First-principles data

According to r2SCAN, CdZrF6 in R-3 has a volume per atom of 19.0 Å^3/atom. According to r2SCAN+rVV10, monoclinic F1 Ga1 N1 in #12 has an E$_{f}$ of -1.06 eV per atom. According to PET-OMAD-S (machine-learned potential), Zr2Cu3AgGe4 in C222 has a volume per atom of 15.8 Å^3/atom. According to SG4, tetragonal Ta5 Ti2 in #139 ((100)-plane biaxial strain: -1.2%) has a volume per atom of 17.3 Å^3/atom. Experimentally, unstrained CdS (P63mc) has a hole mass of 0.8 m_e (300 K). At the PBEsol level, wurtzite cadmium sulfide in #186 (+1% strain applied along the [1$\bar{1}$00] axis) shows an orientationally averaged effective hole mass (harmonic average) of 0.329 mₑ, a strain-induced change in total energy of 0.309 meV atom⁻¹ and a uniaxial tensile stress (negative in compression) of 0.503 GPa. At the GLLB-SC level, triclinic Al1 Ga1 In2 Se6 in #1 (uniaxial strain ∥ [001]: +2.25%, transverse dimensions constant) shows a theoretical bandgap energy of 2.28 eV. At the optPBE-vdW level, monoclinic Pd1 V5 in #12 ((001)-plane biaxial strain: -0.75%) shows an average DOS within approximately ±0.2 eV of the Fermi level of 0.949 states/eV per atom. According to evGW0@r2SCAN, orthorhombic Ag2 Hg1 S4 Si1 in #31 ((001)-plane biaxial strain: -3%) has a strong-absorption onset (α = 10 μm⁻¹) of 2.977 eV, a power reflection coefficient at 589 nm of 21.83 %, a refractive index n (λ = 589 nm) of 2.753, an extinction coefficient at 589 nm of 0.044, a refractive index n (λ = 193 nm) of 2.473 and an extinction coefficient at 193 nm of 1.482. According to EV93, Ga2CuAgO4 in P-6m2 has an electron effective mass of 0.44 mₑ. At the r2SCAN level, orthorhombic Co1 O8 Sr4 Ti1 in #65 (under 4 GPa) shows a max. atomic spin moment m$_{s}$ of 0.849 Bohr magnetons. At the PBEsol+DMFT level, rhombohedral Cu1 La1 S3 in #167 shows a largest persistent d-electron local moment in the paramagnet of 0.010 Bohr magnetons, a maximum short-time (τ = 0) d-shell moment of 0.378 Bohr magnetons and a quasiparticle mass enhancement of 1.001. According to r2SCAN, monoclinic Ag1 Au1 Mo16 in #12 has an average DOS within approximately ±0.4 eV of the Fermi level of 0.813 states/eV per atom.